| Formula | Symmetry | Case | Theory | Remark | Result |
|---|---|---|---|---|---|
| pyrite-type PtP<sub>2</sub> | #205 | - | PBEsol | doubtful | CBM effective mass 0.24 m_e |
| Co<sub>3</sub>GaAl<sub>2</sub>In | #12 | - | PET-OMat-S (machine-learned potential) | - | volume 14.2 A^3/atom |
| Ga<sub>3</sub>Al<sub>3</sub>Sb<sub>2</sub>PAs<sub>3</sub> | #8 | -3% strain applied along the [100] axis | optB88-vdW | - | CBM effective mass 0.21 m_e |
| GePb<sub>2</sub> | #164 | - | r²SCAN | - | enthalpy of formation 0.24 eV per atom |
| Al<sub>2</sub>SSe<sub>2</sub> | #9 | -0.5% strain applied along the [001] axis | HSE06 | - | maximum first-shell Al–neighbour separation r<sub>max</sub> 2.435 Å; average strain perpendicular to the loading direction 0.121 % |
| Rh<sub>4</sub>Cu<sub>2</sub>In<sub>2</sub>BC | #139 | [110], [001] shear strain component = +4.5% | mBEEF | - | DOS within ~0.2 eV of E<sub>F</sub> 0.298 states/eV per atom |
| AgTlRuF<sub>6</sub> | #216 | - | r²SCAN | - | mass density 6.376 g/cm^3; nearest-neighbor distance averaged over all atoms 2.144 Å; lattice parameter a 8.190 Å; average distance from the Ag site to its 12 nearest neighbors 2.898 Å |
| CaRh<sub>3</sub>Ga<sub>2</sub> | #191 | - | r²SCAN | - | mass density 7.904 g/cm^3; nearest-neighbor distance averaged over all atoms 2.610 Å; lattice parameter a 5.605 Å; lattice parameter c 3.770 Å; average distance from the Ga site to its 6 nearest neighbors 2.484 Å |
| InAsS3Se | P1 | on the lattice of InPS3Se | PBEsol+D3 | - | theoretical energy gap 1.49 eV |
| tetragonal YC2 | I4/mmm | -1% uniaxial strain along [110] | r²SCAN | - | DOS within ~0.2 eV of E<sub>F</sub> 0.242 states/eV per atom; ⟨v<sub>F</sub>⟩ 9.629 10⁵ m/s; strain energy 0.881 meV atom⁻¹; uniaxial stress σ (positive in tension) -2.135 GPa |
| HgSnSeTe | #38 | at the lattice parameters of PbSnSeTe | SCAN | - | theoretical energy gap 0.00 eV |
| Pd<sub>4</sub>CuIn<sub>5</sub> | #156 | (0001)-plane biaxial strain: +1% | LDA | - | DOS within ~0.2 eV of E<sub>F</sub> 0.439 states/eV per atom |
| SrMg<sub>5</sub>P<sub>4</sub> | #164 | [11-20], [0001] shear strain component = +0.75% | r²SCAN | - | theoretical energy gap 1.60 eV |
| MnCu<sub>2</sub>Zn | #123 | - | PBEsol | - | lattice parameter a 2.650 Å; lattice parameter c 6.912 Å; mass density 8.464 g/cm^3; nearest-neighbor distance averaged over all atoms 2.548 Å; shortest Mn nearest-neighbour distance 2.551 Å; maximum first-shell Mn–neighbour separation r<sub>max</sub> 2.650 Å |
| C<sub>3</sub>Se<sub>2</sub> | #64 | - | r²SCAN+D3(BJ) | - | CBM effective mass 1.06 m_e |
| Zr<sub>2</sub>FeAs<sub>2</sub> | #194 | - | SevenNet-l3i5 (machine-learned potential) | doubtful: it relaxed to a cell whose proportions differ from the given one's by over 8% | modulus of rigidity (Hill average) 44.95 GPa; VRH-averaged elastic modulus E 122.0 GPa; stiffness matrix element C11 192.7 GPa; stiffness matrix element C12 118.0 GPa; stiffness matrix element C13 125.1 GPa; stiffness matrix element C33 165.4 GPa |